r²SCAN gives the (211) surface of LaMg4Ag2 [P42/mnm] a surface energy σ of 0.9 J m-2.
r²SCAN gives Ti5AlSb2 [I4/mcm] a bulk elastic modulus of 125 GPa.
HSE06 predicts that Y3SbO7 [Cmcm] has a theoretical direct band gap of 5.13 eV and a theoretical band gap with SOC of 4.86 eV.
HSE06 gives Cu2ZnSiSe2S2 [C2, No. 5] a theoretical direct band gap of 2.05 eV, a theoretical band gap with SOC of 2.02 eV, a D_calc of 4.64 g/cc and an energy above the convex hull of competing phases of 11 meV atom⁻¹.
r2SCAN+rVV10 gives Pt2GaSb [Pmn2_1, No. 31] a mean atomic volume of 18 Å^3/atom.
r²SCAN gives ZnSc2O4 [Fd-3m] a largest principal value of the r2SCAN BTE lattice thermal conductivity tensor at 300 K of 15.25 W/m·K.
r²SCAN predicts that the (110) facet of Ho2Ni5B4 [C2/m, No. 12] (treated as non-magnetic) has a surface energy σ of 1.8 J m-2.
r2SCAN+rVV10 predicts that the (013) facet of RbHf2Se6 [Immm, No. 71] has a surface energy σ of 0.4 J m-2.
r²SCAN predicts that the (11-23) facet of ordered YMg1.5Zn1.5 [R3m, No. 160] has a surface energy σ of 1.2 J m-2.
HSE06 gives Th2N2S [P-3m1, No. 164] a theoretical band-gap energy of 2.4 eV.
r²SCAN predicts that the (10-1) facet of Sr4SnN4 [P2_1/c, No. 14] has a surface energy σ of 0.9 J m-2.
r²SCAN gives Y4Ti3O12 [P-1, No. 2] a theoretical direct band gap of 3.24 eV.
r²SCAN predicts that the (001) surface of Sc5P4S [I4/m] has an electron work function of 3.8 eV.
r2SCAN+rVV10 gives the (110) facet of CaSc2Te4 [P2/m, No. 10] a surface energy σ of 0.6 J m-2.
r2SCAN+rVV10 predicts that Na2Sn4O9 [P-3c1] has a net magnetic moment μ of 0.0 Bohr magnetons per atom.
r²SCAN predicts that the (10-1) surface of Ca2NdNbO6 [Pc] has a surface energy σ of 1.2 J m-2.
r2SCAN+rVV10 predicts that the (120) facet of MgAl2SiN4 [Pmn2_1, No. 31] has a surface energy σ of 2.4 J m-2.
Meep, on r2SCAN+U with the gap of HSE06 gives CuNiMnO4 [Imma] a 193 nm extinction ratio as a wire-grid polarizer of 30.1 dB and a wire-grid transmission for the passed polarisation at 193 nm of 28 %.
phonons alone in r2SCAN, at 300 K predicts that Ni3PtGa4 [R3, No. 146] has a r2SCAN electron mean free path at 300 K of 10.2 nm.
r²SCAN predicts that TaAl2 [Pnma, No. 62] has a D_calc of 8.13 g/cc, an energy above the convex hull of competing phases of 40 meV atom⁻¹, a cohesive energy (E_coh) of 5.36 eV atom⁻¹ and a N(EF) of 0.42 per eV per atom.
r²SCAN gives orthorhombic LuAlO3 a theoretical band-gap energy of 6.8 eV.
r2SCAN+rVV10 gives Na2MnS2 [Ibam] a G-modulus of 18 GPa and a Young's modulus of elasticity of 45 GPa.
r2SCAN, from the Fermi surface predicts that Y4Ga3Ge [Pmm2, No. 25] has an average plasma frequency ωp of 2.83 eV.
HSE06 gives Ga7AlP8 [F-43m] a theoretical band-gap energy of 2.3 eV.
Meep, on r2SCAN predicts that Sc5SbSe4 [Immm, No. 71] has a 365 nm extinction ratio as a wire-grid polarizer of 14.3 dB and a wire-grid transmission for the passed polarisation at 365 nm of 69 %.
r2SCAN, with a whole hole gives Ni5(SeO3)4Br2 [P-1, No. 2] an absorption cross-section at the first O K-edge peak with a full core hole of 1.749 Mb, a position of the first O K-edge XANES peak (full core hole) of 532.44 eV, a first-inflection energy of the oxygen K absorption edge with a full 1s core hole of 531.9 eV and a position of the most intense feature in the oxygen K-edge spectrum calculated with a full 1s hole of 532.4 eV.
DD-r2SCANH gives Na3PO4 [Pmn2_1, No. 31] a bandgap difference (lowest direct − fundamental, DD-r2SCANH) of 0.02 eV.
HSE06 gives Cu2MgSnTe4 [I-4, No. 82] a theoretical direct band gap of 0.80 eV.
HSE06 predicts that PbTi3O7 [P2_1/m, No. 11] has a κL along a at 300 K (HSE06, BTE) of 2.26 W/m·K, a lattice contribution to the thermal conductivity along b at 300 K (Boltzmann transport, HSE06 hybrid functional) of 3.87 W/m·K, a κL,c (300 K, BTE, HSE06) of 1.67 W/m·K, a phonon mean free path at which the normalized cumulative κL reaches 0.5 (BTE with HSE06, T = 300 K) of 4.3 nm, a Tr(κL)/3 of the isotope-pure crystal at 300 K from the phonon Boltzmann equation with HSE06 of 2.60 W/m·K and a relative weight of the four-phonon channel in the scattering of phonons that carry heat, from HSE06-based Boltzmann transport at 300 K of 13.6 %.
r2SCAN+rVV10 gives BaSe2S [P21] (temperature: 300) a c-axis phonon thermal conductivity κph at T = 300 K (Boltzmann transport equation, r²SCAN meta-GGA) of 1.63 W/m·K.
r2SCAN+rVV10 predicts that MgZr5N6 [C2/m, No. 12] has a G-modulus of 167 GPa and a Young's modulus of elasticity of 410 GPa.
HSE06 predicts that HfW2O8 [P2_13, No. 198] has a mean atomic volume of 18 Å^3/atom.